Computed values

reaction H2* + F* → HF* + H* on Mo(110) precovered with 8.0 O per nm², 1.12 nm² surface supercell | RPBE//rev-vdW-DF2 (remark: not checked against measurements) | reaction energy E_rxn, non-interacting separate adsorbates: 0.43 eV
bare Ru(0001), reaction [C5H6O2]H* + Hf(NEtMe)4 → [C5H6O2]Hf(NEtMe)3* + HNEtMe (Hf(NEtMe)4 = tetrakis(ethylmethylamido)hafnium) at a full inhibitor layer of acetylacetone (enol) (bound by Hacac → C5H7O2* + ½ H2; 2.5 per nm²), 1.57 nm² cell | rev-vdW-DF2//r²SCAN+rVV10 (remark: not checked against measurements) | final-state energy with products adsorbed, relative to reactants at infinite separation: -1.29 eV | reaction energy including product desorption, relative to the separated reactants: -0.68 eV
α-cristobalite SiO2(101) with single silanols (one OH per surface Si) at 4.9 per nm², reaction Ta-O-H* + Hf(NMe2)4 → Ta-O-Hf(NMe2)3* + HNMe2 (next cycle's ligand exchange; following O-H* + TaCl5 → O-TaCl4* + HCl and then O-TaCl4* + H2O → O-TaCl3(OH)* + HCl and then O-TaCl3(OH)* + H2O → O-TaCl2(OH)2* + HCl and then O-TaCl2(OH)2* + H2O → O-TaCl(OH)3* + HCl and then O-TaCl(OH)3* + H2O → O-Ta(OH)4* + HCl; the grafted Ta is bonded to one O and one OH of the surface), surface cell area 1.63 nm² | HSE06-D3(BJ)//r²SCAN+rVV10 (remark: not checked against measurements) | E_rxn (separated products vs. separated reactants): -1.74 eV | energy of the adsorbed products relative to the separated reactants, before desorption: -2.46 eV | E_des of the gaseous product: 0.72 eV